Computed values

DFT-r2SCAN run on Pd2Al5 (space group C2/c) finished: computed band gap E_g = 0.00 eV
DFT-r2SCAN run on Zr3SnO8 (space group P1) finished: electron self-trapping energy = 0.37 eV, separation between the self-trapped electron level and the bottom of the conduction band = 1.51 eV, small electron polaron binding energy on a metal or metalloid site = 0.37 eV
OFR2 run on FeCoGa2 (space group P4/mmm, no. 123) finished: density = 9.17 g/cm³, density of states at the Fermi level = 0.72 per eV per atom
DFT-r2SCAN run on copper germanium telluride (space group Imm2, no. 44) finished: volume = 27.1 Å³ per atom